DFT results

trigonal AgCuCl2 (P3m1, No. 156) by GFN1-xTB (tight binding) → volume 23.7 Å³ per atom
cubic ordered Cd0.25Zn0.75Te (P-43m, No. 215) by PBE+D3 → theoretical band gap 1.04 eV